ωB97X-D3(BJ) gives the reactant complex of the gas-phase addition MoO2F2 + CH3OH → Mo(OHCH2O)(OH)F2 (singlet) a H–C distance (bond broken in the reaction) of 1.10 Å, a MBO of the H–C bond that breaks in the reaction of 0.97, a d(H–O) for the bond formed by the reaction of 2.77 Å, a Mayer bond order of the H–O bond formed in the reaction of 0.00, a d(C–O) for the bond formed by the reaction of 3.05 Å and a Mayer bond order of the C–O bond formed in the reaction of 0.00.